compound, space group, functional, bulk modulus [GPa]
Ag₂SrLi₂, P4/mmm, r2SCAN meta-GGA, 30